Calculated properties

1. Pt(111)/wz-Al0.67Sc0.33N(0001)/Pt(111) heterostructure under short-circuit conditions, 8 cation planes thick, ordered alloy with zigzag chains of the rarer cation, fcc Pt strained to fit the film, abrupt single-domain model, polarized from bottom to top, with one N vacancy in the layer of cation plane 2 from the bottom, one per 55 Å², neutral cell, planes counted from the interface that the polarization points away from: r2SCAN+rVV10 (remark: not checked against measurements) shift of the local bands in cation layer 1 caused by the defect, measured from the Fermi energy -0.19 eV, shift of the local bands in cation layer 2 caused by the defect, measured from the Fermi energy -0.31 eV, shift of the local bands in cation layer 3 caused by the defect, measured from the Fermi energy -0.09 eV, shift of the local bands in cation layer 4 caused by the defect, measured from the Fermi energy -0.07 eV, shift of the local bands in cation layer 5 caused by the defect, measured from the Fermi energy -0.08 eV, shift of the local bands in cation layer 6 caused by the defect, measured from the Fermi energy -0.07 eV
2. a shorted capacitor of polar (Pca21) ZrO2 (001) between Si-ended WSi2(001) electrodes, 8 cation planes thick, tetragonal WSi2 strained to fit the film, abrupt single-domain model, polarization counted from cubic fluorite, polarized from bottom to top, with one O moved from the film's outermost layer into the electrode at the bottom interface, one per 53 Å², neutral cell, planes counted from the interface that the polarization points away from: r2SCAN+rVV10 (remark: not checked against measurements) shift of the local bands in cation layer 1 caused by the defect, measured from the Fermi energy -0.13 eV, shift of the local bands in cation layer 2 caused by the defect, measured from the Fermi energy -0.15 eV, shift of the local bands in cation layer 3 caused by the defect, measured from the Fermi energy -0.12 eV, shift of the local bands in cation layer 4 caused by the defect, measured from the Fermi energy -0.10 eV, shift of the local bands in cation layer 5 caused by the defect, measured from the Fermi energy -0.07 eV, shift of the local bands in cation layer 6 caused by the defect, measured from the Fermi energy -0.05 eV